We ran optB86b-vdW on MnRu (Imma) and found that its density of states N(E) averaged over approximately E_F ± 0.2 eV is 1.067 states/eV per atom, its Fermi-surface average of v_F is 2.865 10⁵ m/s, its spin polarization P close to the Fermi level is 30.91 % and its maximum spin magnetic moment on a single atom is 3.075 μ_B. When FeTi2Ga2 (#127) is calculated with WC, the density of states N(E) averaged over approximately E_F ± 0.2 eV is 0.610 states/eV per atom, the spin polarization P close to the Fermi level is 1.51 % and the maximum spin magnetic moment on a single atom is 1.554 μ_B. When AgAu5In2 (Pmm2) is calculated with DFT (r2SCAN), the density of states N(E) averaged over approximately E_F ± 0.2 eV is 0.301 states/eV per atom. We ran DFT (r2SCAN) on A15 Zr3Au (#223) ((110) plane strained biaxially by -2%) and found that its density of states N(E) averaged over approximately E_F ± 0.2 eV is 0.953 states/eV per atom, its ΔE vs. the undeformed cell is 10.52 meV per atom and its mean in-plane stress σ_∥ (positive = tensile) is -4.305 GPa. When FeRu4In5 (P4/mmm) (at 2.5 GPa) is calculated with AM05, the density of states N(E) averaged over approximately E_F ± 0.2 eV is 1.105 states/eV per atom, the spin polarization P close to the Fermi level is -27.16 % and the maximum spin magnetic moment on a single atom is 2.081 μ_B. When RePd6Au2 (#12) ((010) plane strained biaxially by +1%) is calculated with r2SCAN-L, the density of states N(E) averaged over approximately E_F ± 0.2 eV is 1.167 states/eV per atom. We ran PBEsol+SOC on YCuPb (#194) and found that its density of states N(E) averaged over approximately E_F ± 0.2 eV is 0.360 states/eV per atom. When Tl2Sc2Bi2S (#139) is calculated with rVV10, the density of states N(E) averaged over approximately E_F ± 0.2 eV is 0.238 states/eV per atom.